DFT results

Crystal & System & Theory & Remark & ⁷¹Ga quadrupolar coupling constant C_Q [MHz] & Asymmetry ηQ of the quadrupole coupling tensor \\
\hline
amorphous InGaZnO4 & Ga atom (bonded to 4 O and 1 H; to 4 O without the defect; 1.68 Å from the defect) at interstitial H (charge -1; as H on metal; nearest metals Zn at 1.6 Å, Ga at 1.7 Å, Zn at 3.0 Å, Zn at 3.2 Å and Ga at 3.3 Å) & r2SCAN & such values missed their lab check; a learned potential made the glass; usually not the lowest form at this charge & 14.3 & 0.55 \\